Formula & Symmetry & System & Method & Remark & Result \\
\hline
SnO2 (P42/mnm) with Br on 3.12% of the O sites (1.7×10²¹ cm⁻³) & - & periodic array of neutral dopants, at the undoped r2SCAN lattice, site symmetry m, no spin-orbit coupling & TASK on r2SCAN geometries & the same calculation in HSE06 missed its lab check; another form is close in energy, and other methods may prefer it & theoretical ΔEg on doping (host-like band edges) -0.062 eV \\
α-cristobalite SiO2(101) with 4.9 single silanols per nm² & - & reaction O-AlCl2* + OH → O-AlCl(OH)* + Cl (ligand's substitution by a radical; following O-H* + AlCl3 → O-AlCl2* + HCl; the grafted Al is bonded to one O and one OH of the surface), 1.63 nm² cell & r2SCAN+rVV10 & not checked against measurements; an electron probably moves on adsorption; the surface has already gained unpaired spins & adsorption energy prior to reaction (negative values indicate binding) -1.11 eV \\
cubic diamond (carbon) & - & Cu interstitial (Cu_i), lowest-energy structure on the migration pathway & DFT-PBEsol & a rival form or path lies close; the same calculation in r2SCAN missed its lab check & relaxation volume ΔV_rel of the 0 charge state 16.4 Å3 \\
clean GaN (10-10) facet & - & reaction H2O(g) → OH* + H* (dissociative adsorption; OH goes to the Ga atom and H to the N atom) at two top atoms that surface each other across a trough (bare Ga and bare N), 1.32 nm² surface cell & ωB97M-V//r2SCAN+rVV10 & not checked against measurements & reaction energy relative to the separated reactants -2.16 eV \\
fcc Ir(111)/rocksalt TaC(001)/fcc Ir(111) heterostructure with a TaC thickness of 4 atomic planes & - & layers given from bottom to top, coincidence supercell of 15:10:15 surface cells, strain ≤ 2.4%, close-packed directions rotated by 4° then 4° from one crystal to the next, both leads in the same orientation & DFT-r2SCAN & an idealized interface & σ_Bader(Ir, bottom) -3.2 e/nm²; TaC net Bader charge per unit interface area 5.5 e/nm²; Q_Bader/A of the upper Ir -2.2 e/nm² \\
an O vacancy near the interface of La-doped HfO2/SiO2 on Si(001) & - & 0.2 Å into the amorphous HfO2 from interface 2, the first interface of SiO2 with HfO2, total charge +1, reaction: H in the O vacancy → the vacancy + H on a nearby anion & HSE06 + transition-state theory with a kT/h prefactor & one path at one site in one model; not checked against measurements & base-10 logarithm of the zero-point-corrected forward rate in s⁻¹ at 125 °C -8.2; base-10 logarithm of the zero-point-corrected forward rate in s⁻¹ at 400 °C 0.7 \\
ferroelectric lithium tantalate & R3c & Ru on the Ta site (Ru_Ta) & r2SCAN with HSE06 band edges & less sure for a partly filled d or f shell; a charge may not be stable; the host's gap is unsure & (+2/+3) thermodynamic transition level above the valence band edge 1.23 eV; (+2/+3) thermodynamic transition level below the conduction band edge 4.20 eV; (+1/+2) thermodynamic transition level above the valence band edge 1.35 eV; (+1/+2) thermodynamic transition level below the conduction band edge 4.08 eV; (0/+1) thermodynamic transition level above the valence band edge 1.57 eV; (0/+1) thermodynamic transition level below the conduction band edge 3.86 eV \\
RhCl(PF3)2 adsorbed on Rh(111) precovered with 5.7 NH per nm² & - & 1.57 nm² cell & r2SCAN+rVV10//rev-vdW-DF2 & the same calculation in rev-vdW-DF2 missed its lab check on clean surfaces; the slab's lower magnetic state isn't used & adsorption energy, with more negative values meaning stronger binding -3.47 eV \\
Ga-doped SrHfO3 perovskite with 1 Ga on Hf sites and 1 interstitial hydrogen per 8 f.u. & - & lowest-energy configuration found, zero stress, space group P1, pseudocubic axes with a ≤ b ≤ c & r2SCAN+rVV10 & this method missed its lab check & soft-mode frequency along the a axis 215 cm^-1; soft TO mode frequency for E ∥ b 204 cm^-1; soft-mode frequency along the c axis 209 cm^-1; relative contribution of the soft mode to the lattice dielectric constant along a 0.08; soft-mode share of the b-axis lattice permittivity 0.10; fractional soft-mode contribution to ε_ion along c 0.09 \\
amorphous Al2O3 on ZnO(11-20) & - & model's 11 O atoms bonded to two Al and one Zn in the amorphous Al2O3 in a stack & PBEsol on HSE06 geometries & atoms' shifts narrowly missed their lab check; one small model of the interface; includes this model's interface dipole & average initial-state binding-energy shift ΔEB of the O 1s level from its mean in the interior of the ZnO -0.68 eV; lowest value of the initial-state O 1s core-level shift (CLS) with the mean line inside the ZnO set to zero -1.62 eV; maximum O 1s BE shift in the initial-state approximation, referenced to the mean BE inside the ZnO 0.17 eV \\
gaseous Ba(C5Me5)2(C4H13N3) (C4H13N3 has SMILES NCCNCCN) & - & from the crystal with space group C2/c, 4 formula units per primitive cell, an ordered model of a disordered crystal & rev-vdW-DF2 & - & permanent dipole moment 7.06 D; average Ba–C bond length 3.017 angstrom; average Ba–N bond length 2.932 angstrom \\
amorphous In-Ga-Zn oxide (In:Ga:Zn = 2:1:1) & - & Ga atom (with a share of the trapped electrons; neighbours O at 1.84, 1.98 and 2.01 Å; nearest metal Zn at 2.45 Å; 1.68 Å from the defect) at an O vacancy (charge 0; the missing O was bonded to 1 In, 1 Ga and 1 Zn; nearest metals Zn at 1.5 Å, Ga at 1.7 Å, In at 2.1 Å, Ga at 2.9 Å and Zn at 3.5 Å) & LAK on r2SCAN geometries & such values missed their lab check; a learned potential made the glass & NQCC C_Q for Ga-71 -27.6 MHz; quadrupolar asymmetry parameter ηQ 0.48 \\